Computed values

Si at the (10-13)[1-210] symmetric tilt boundary in hexagonal close-packed Ru, substituting for Ru, 2.25 solute atoms per nm² by LAK + Landauer transport (remark: the same calculation in r2SCAN missed its lab check on pure metals' clean boundaries; may not be converged) => additional specific resistance due to the solute 0.152 fΩ m², RA product 0.470 fΩ m², mean electron reflectivity 45.3 %, Landauer conductance per unit area 0.9639 ×10¹⁵ S/m²
otherwise adsorbate-free GaSb(110) surface, reaction H* → H(g) (desorption of a radical) at a surface Ga atom, a neighbouring Sb bears nothing, 1.58 nm² cell by HSE06-D3(BJ)//r²SCAN+rVV10 (remark: not checked against measurements; its electronic state is in doubt) => energy change on desorption 1.55 eV
gaseous As(vinyl)2⁺, singlet, cation of: divinylarsenic by ωB97X-D3(BJ) => ZPE 2.337 eV
pristine RuAl(110), Cl atom (bonded to Al and 2 Ru of the surface) of reacted SiCl2 (split into ClSi (on Al and Ru) and Cl (on Al and Ru)), coverage 1.00 per nm² by r²SCAN ΔSCF on r²SCAN+rVV10 geometries (remark: not checked against measurements; other products may be lower) => Cl 2p3/2 binding energy shift relative to Cl bonded to Si in gas-phase SiCl2 (work function of the adsorbate-free surface added) -2.56 eV, initial-state contribution to the Cl 2p3/2 core-level shift relative to Cl bonded to Si in gas-phase SiCl2, with the work function of the adsorbate-free surface added 0.53 eV, final-state relaxation contribution to the Cl 2p3/2 chemical shift from chlorine bonded to silicon in the free SiCl2 molecule, vacuum-referenced by adding the adsorbate-free surface's work function -3.09 eV
Σ11 (77-1)/(-5-57)[1-10] asymmetric tilt grain boundary in rock-salt TiN by r2SCAN (remark: not checked against measurements) => ideal work of separation 3.77 J m⁻²
unmodified copper (100), ordered monolayer of the thiol C8H18S (R-SH → RS* + ½ H2, R = octyl), 4.51 molecules per nm², 2 per cell by rev-vdW-DF2 (remark: without the metal adatoms that real thiolates bind) => tail gauche bond count 0 per cell, average number of bonds formed with the substrate 4 per molecule, average S–Cu bond length (molecule–surface) 2.34 Å
the gas-phase abstraction Ir(acac)(CO)2 + H → Ir(CH3C(O)CHC(CH2)O)(CO)2 + H2, acac: acetylacetonate by PBE0-D3(BJ)//ωB97X-D3(BJ) (remark: the same calculation in ωB97M-V missed its lab check on activation energies) => enthalpic barrier at 298 K from infinitely separated reactants along the doublet reaction path 15.3 kJ mol⁻¹
methylated amorphous SiO2 (a model of SiOCH), with 2.8 Si-CH3 and 1.4 OH per nm², BCl3 adsorbed, 1.45 nm² cell by transition-state theory on optB88-vdW//r²SCAN+rVV10 (remark: not checked against measurements; one patch of a glass that a learned potential made; the slab may have a lower form) => lg(k_des/s⁻¹), molecular desorption, T = 150 °C 12.8
oxygen vacancy in amorphous In–Ga–Zn–O (In:Ga:Zn = 3:2:1), mean over 3 sites with 4 In around the O site, Fermi level at the conduction band minimum, against ½O2 by HSE06 (remark: a learned potential made the glass; not checked against measurements) => defect formation energy E^f[X^q] for q = +2 2.92 eV
gas-phase ion-pair formation e⁻ + BMe3(PH3) → BMe2(PH3)⁺ + CH3⁻ + e⁻ by CCSD(T)//ωB97X-D3(BJ) (remark: not checked against measurements) => thermodynamic threshold (T = 0 K) 9.06 eV
Mo(CO)6* on Mo(321) by detailed balance with unit sticking on rev-vdW-DF2 (remark: this method missed its lab check on binding energies; some starts fell apart, so it may be short-lived) => log10(k_des/s⁻¹) at 200 °C -37.9, log10(k_des/s⁻¹) at 300 °C -27.8, log10(k_des/s⁻¹) at 400 °C -20.7
perovskite phase of SrTiO3, (111) film at +0.5% biaxial strain, space group Cc, pseudocubic axes a ≤ b ≤ c by PBEsol (remark: not checked against measurements; its symmetry isn't settled) => a 3.900 Å, lattice constant b 3.902 Å, length of lattice vector c 3.902 Å, V per formula unit 59.38 Å^3, average bond angle at the anions bridging octahedra 170.6 degrees, largest absolute difference between a cell angle and 90° 0.3 degrees